Computed values

Crystal; Symmetry; Functional; Result; measured
AgAuSiSe3; P21/c; Boltzmann equation in r²SCAN+rVV10; "share of the lattice thermal conductivity that is tunnelling between modes at 300 K by the Boltzmann equation in r2SCAN 28.53 %; ratio of the best direction's lattice thermal conductivity to the worst's at 300 K by the Boltzmann equation in r2SCAN 1.79; lattice thermal conductivity in its worst direction at 300 K by the Boltzmann equation in r2SCAN 0.37 W/(m K); mean width of the phonons, as a share of their frequency, at 300 K by the Boltzmann equation in r2SCAN 4.35 %; mean lattice thermal conductivity at 300 K by the Boltzmann equation in r2SCAN 0.49 W/(m K)"; -
Dy2O2S; P-3m1; Boltzmann equation in r²SCAN; "share of the lattice thermal conductivity that is tunnelling between modes at 300 K by the Boltzmann equation in r2SCAN 1.00 %; ratio of the best direction's lattice thermal conductivity to the worst's at 300 K by the Boltzmann equation in r2SCAN 1.48; lattice thermal conductivity in r2SCAN at 300 K in the worst direction 12.1 W/(m K); mean width of the phonons, as a share of their frequency, at 300 K by the Boltzmann equation in r2SCAN 1.10 %; mean lattice thermal conductivity at 300 K by the Boltzmann equation in r2SCAN 15.88 W/(m K)"; -
AuIn3Te5; C222; Boltzmann equation in r²SCAN+rVV10; "share of the lattice thermal conductivity that is tunnelling between modes at 300 K by the Boltzmann equation in r2SCAN 30.18 %; ratio of the best direction's lattice thermal conductivity to the worst's at 300 K by the Boltzmann equation in r2SCAN 1.24; lattice thermal conductivity in its worst direction at 300 K by the Boltzmann equation in r2SCAN 0.34 W/(m K); mean width of the phonons, as a share of their frequency, at 300 K by the Boltzmann equation in r2SCAN 5.92 %; mean lattice thermal conductivity in r2SCAN with dispersion forces at 300 K 0.39 W/(m K)"; -
Cu2ZnSiSe3S; Cm; Boltzmann equation in r²SCAN; "share of the lattice thermal conductivity that is tunnelling between modes at 300 K by the Boltzmann equation in r2SCAN 2.06 %; ratio of the best direction's lattice thermal conductivity to the worst's at 300 K by the Boltzmann equation in r2SCAN 1.04; lattice thermal conductivity in its worst direction at 300 K by the Boltzmann equation in r2SCAN 5.21 W/(m K); mean width of the phonons, as a share of their frequency, at 300 K by the Boltzmann equation in r2SCAN 2.41 %; mean lattice thermal conductivity in r2SCAN at 300 K 5.28 W/(m K)"; -
2H-SiC; -; Boltzmann equation in r²SCAN; "share of the lattice thermal conductivity that is tunnelling between modes at 300 K by the Boltzmann equation in r2SCAN 0.00 %; ratio of the best direction's lattice thermal conductivity to the worst's at 300 K by the Boltzmann equation in r2SCAN 1.17; lattice thermal conductivity in its worst direction at 300 K by the Boltzmann equation in r2SCAN 428.99 W/(m K); mean width of the phonons, as a share of their frequency, at 300 K by the Boltzmann equation in r2SCAN 0.10 %; mean lattice thermal conductivity in r2SCAN at 300 K 477.55 W/(m K)"; SiC (6H, P63mc): thermal conductivity = 5 W/(cm K) (300 K)
ordered Mg0.5Zn0.5Se; P-4m2; Boltzmann equation in r²SCAN+rVV10; "share of the lattice thermal conductivity that is tunnelling between modes at 300 K by the Boltzmann equation in r2SCAN 0.00 %; ratio of the best direction's lattice thermal conductivity to the worst's at 300 K by the Boltzmann equation in r2SCAN 1.14; lattice thermal conductivity in r2SCAN with dispersion forces at 300 K in the worst direction 14 W/(m K); mean width of the phonons, as a share of their frequency, at 300 K by the Boltzmann equation in r2SCAN 0.70 %; mean lattice thermal conductivity at 300 K by the Boltzmann equation in r2SCAN 15.25 W/(m K)"; -
ScSbO4; P2/c; Boltzmann equation in r²SCAN; "share of the lattice thermal conductivity that is tunnelling between modes at 300 K by the Boltzmann equation in r2SCAN 2.00 %; ratio of the best direction's lattice thermal conductivity to the worst's at 300 K by the Boltzmann equation in r2SCAN 1.24; lattice thermal conductivity in its worst direction at 300 K by the Boltzmann equation in r2SCAN 14.57 W/(m K); mean width of the phonons, as a share of their frequency, at 300 K by the Boltzmann equation in r2SCAN 1.00 %; mean lattice thermal conductivity at 300 K by the Boltzmann equation in r2SCAN 15.86 W/(m K)"; -
3R-WS2; -; Boltzmann equation in r²SCAN+D4; "share of the lattice thermal conductivity that is tunnelling between modes at 300 K by the Boltzmann equation in r2SCAN 0.02 %; mean lattice thermal conductivity in r2SCAN with dispersion forces at 300 K 132.0 W/(m K); mean width of the phonons, as a share of their frequency, at 300 K by the Boltzmann equation in r2SCAN 0.14 %"; WS2 (P63/mmc): thermal conductivity = 53 W/(m K) (bilayer)